Simulation summary

At the DFT-r2SCAN level, Al<sub>17</sub>O<sub>21</sub>N<sub>3</sub> in P1 (remark: signs depend on the cell's orientation) shows an electronic EO coefficient r<sub>31</sub>^el of -0.04 pm/V, an electronic EO coefficient r<sub>53</sub>^el of -0.04 pm/V, an electronic EO coefficient r<sub>22</sub>^el of -0.05 pm/V, an electronic EO coefficient r<sub>62</sub>^el of 0.03 pm/V, an electronic EO coefficient r<sub>43</sub>^el of 0.01 pm/V and an electronic EO coefficient r<sub>11</sub>^el of -0.01 pm/V.
According to DFT-r2SCAN, Na<sub>4</sub>B<sub>2</sub>O<sub>5</sub> in C2/c has a mean force-constant self-term for Na of 63 N/m, a mean force-constant self-term for B of 623 N/m and a mean force-constant self-term for O of 321 N/m.
At the DFT-r2SCAN level, ordered CaHf<sub>0.5</sub>Zr<sub>0.5</sub>N<sub>2</sub> in P2/m (at T = 600 K) shows a frequency at 50% cumulative lattice thermal conductivity for 100 nm grains of 152 cm^-1 and a frequency at 90% cumulative lattice thermal conductivity for 100 nm grains of 369 cm^-1.
At the DFT-r2SCAN level, MgO<sub>2</sub> in Pa-3 (remark: The zero-point shift is larger than 1.5 eV, far beyond any that we have tested, so it's doubtful) shows a dE_g/dT due to thermal expansion at 300 K of -0.10 meV/K, an implicit (lattice dilation) part of the zero-point bandgap correction of -42 meV and a thermal expansion contribution to the band gap renormalization at 300 K (including zero-point expansion) of -57 meV.
According to DFT-r2SCAN, Sc2CO in R-3m (remark: without LO-TO splitting) has an ω<sub>max</sub>(Γ) of 658 cm^-1.
According to r2SCAN+rVV10, MgCdSeS in R3m has a ΔE<sub>f</sub> of -1.15 eV atom⁻¹.
At the DFT-r2SCAN level, Zr<sub>3</sub>S in Cmcm shows a ΔE<sub>f</sub> of -0.91 eV atom⁻¹.
At the r2SCAN+U level, ordered SrW<sub>0.5</sub>Mo<sub>0.5</sub>O<sub>3</sub> in P2<sub>1</sub>/c shows a mean force-constant self-term for Sr of 100 N/m, a mean force-constant self-term for W of 554 N/m, a mean force-constant self-term for Mo of 383 N/m and a mean force-constant self-term for O of 196 N/m.
At the r2SCAN+U level, Ba3Nb2VO9 in P-3m1 shows a distance to the convex hull of 0.0 meV per atom and a ρ<sub>calc</sub> of 6.42 g/cm^3.
According to r2SCAN+U with spin–orbit coupling, positive charge carriers (holes) in NiBaF<sub>6</sub> in R-3m has a Seebeck coefficient at 900 K and a carrier concentration of 1e+18 cm⁻³ of 854 μV K⁻¹, a Seebeck coefficient at 900 K and a carrier concentration of 1e+19 cm⁻³ of 655 μV K⁻¹, a Seebeck coefficient at 900 K and a carrier concentration of 1e+20 cm⁻³ of 457 μV K⁻¹ and a Seebeck coefficient at 900 K and a carrier concentration of 1e+21 cm⁻³ of 264 μV K⁻¹.
According to DFT-r2SCAN, Zn5Se4S in R3m (remark: signs depend on the cell's orientation) has an electronic EO coefficient r<sub>33</sub>^el of 2.43 pm/V, an electronic EO coefficient r<sub>22</sub>^el of -1.66 pm/V, an electronic EO coefficient r<sub>51</sub>^el of -1.14 pm/V and an electronic EO coefficient r<sub>13</sub>^el of -1.13 pm/V.
At the DFT-r2SCAN level, Sc2O2(SeO3) in P21/c shows a distance to the convex hull of 0.0 meV per atom, an energy of cohesion of 5.85 eV atom⁻¹ and a ρ<sub>calc</sub> of 3.84 g/cm^3.